compound  case  functional  remark  result
Ga₂O₃ in the amorphous state  Ga atom (with a share of the trapped electrons; neighbours O at 1.82, 1.88 and 1.93 Å; nearest metal Ga at 2.43 Å; 1.99 Å from the defect) at an O vacancy holding one H (charge -1; as H on metal; the missing O was bonded to 3 Ga; nearest metals Ga at 1.9 Å, Ga at 1.9 Å, Ga at 2.0 Å, Ga at 2.6 Å and Ga at 3.2 Å)  LAK on r2SCAN geometries  such values missed their lab check; a learned potential made the glass; metals trap two of the electrons  ⁷¹Ga NMR quadrupolar coupling parameter C_Q -27.9 MHz; asymmetry parameter of the nuclear quadrupole interaction 0.21
amorphous Ga-Zn-O with Ga:Zn = 2:1  Ga atom (bonded to 5 O at 1.83 to 2.18 Å), defect-free, quenched sample 5  LAK on r2SCAN geometries  such values missed their lab check; a learned potential made the glass; the sign means little, as η is near 1  ⁷¹Ga NMR quadrupolar coupling parameter C_Q 18.7 MHz
amorphous In-Ga-O with In:Ga = 1:5  Ga atom (bonded to 5 O; 3.76 Å from the defect) at an O vacancy holding one H (charge -1; as H on metal; the missing O was bonded to 3 Ga; nearest metals Ga at 1.7 Å, Ga at 1.8 Å, Ga at 2.2 Å, In at 3.2 Å and Ga at 3.4 Å)  LAK on r2SCAN geometries  such values missed their lab check; a learned potential made the glass; metals trap two of the electrons, and in HSE06 such forms are almost never as stable as charge +1  ⁷¹Ga NMR quadrupolar coupling parameter C_Q -19.1 MHz
amorphous Ga-Zn oxide (Ga:Zn = 5:1)  Ga atom (neighbours O at 1.82, 1.86, 1.90 and 1.94 Å; nearest metal Ga at 2.94 Å; 2.2 Å from the defect) at an O vacancy (charge +2; the missing O was bonded to 3 Ga; nearest metals Ga at 2.2 Å, Ga at 2.3 Å, Ga at 2.4 Å, Ga at 2.9 Å and Ga at 3.3 Å)  r²SCAN  such values missed their lab check; a learned potential made the glass  ⁷¹Ga NMR quadrupolar coupling parameter C_Q -23.5 MHz; asymmetry parameter of the nuclear quadrupole interaction 0.25
amorphous In-Ga-O with In:Ga = 1:2  Ga atom (bonded to 4 O at 1.82 to 1.88 Å), defect-free, quenched sample 3  LAK on r2SCAN geometries  such values missed their lab check; a learned potential made the glass  ⁷¹Ga NMR quadrupolar coupling parameter C_Q -18.1 MHz
amorphous In-Ga-Zn-O (In:Ga:Zn = 1:4:1)  Ga atom (bonded to 4 O; 3.40 Å from the defect) at interstitial H (charge -1; as H on metal; nearest metals Zn at 1.7 Å, In at 1.8 Å, Ga at 2.8 Å, Ga at 2.9 Å and Ga at 3.4 Å)  LAK on r2SCAN geometries  such values missed their lab check; a learned potential made the glass; usually not the lowest form at this charge  ⁷¹Ga NMR quadrupolar coupling parameter C_Q 14.9 MHz